First-principles data

a-InGaZnO4 at a low density of 5.24 g/cm³, H atom (neighbours Zn at 1.55 Å (which has 2 O); nearest O at 2.74 and 2.77 Å) at an O vacancy holding one H (charge 0; as H on metal; the missing O was bonded to 1 In, 1 Ga and 1 Zn; nearest metals Zn at 2.1 Å, Ga at 2.2 Å, In at 2.3 Å, Zn at 2.8 Å and In at 3.0 Å) | r2SCAN (remark: not checked against measurements; a learned potential made the glass; this form is never the stable one in HSE06) | isotropic hyperfine coupling a_iso(¹H) 63.8 MHz | smallest-magnitude eigenvalue of the ¹H hyperfine matrix 61.8 MHz | ¹H A-tensor principal value (middle by absolute value) 62.4 MHz | principal value of A(¹H) with the largest magnitude 67.2 MHz